## monoclinic Ga2AuCl8 [C2/m, #12]
HSE06 results
calculated direct band gap: 1.86 eV
bandgap calculated with spin–orbit coupling (SOC): 1.79 eV

## monoclinic CeNa9Si4S12 [C2, #5]
r²SCAN results
mean Bader atomic volume of sodium: 9.5 Å3
mean Bader atomic volume of cerium: 21.0 Å3
mean Bader atomic volume of silicon: 8.8 Å3
mean Bader atomic volume of sulfur: 35.5 Å3

## Ca4Zn3F14 [P-62m]
HSE06 results
calculated direct band gap: 7.60 eV
bandgap calculated with spin–orbit coupling (SOC): 7.51 eV

## monoclinic UPd2Cs2Se4 [C2/m, #12]
HSE06 results
calculated band gap Eg: 0.00 eV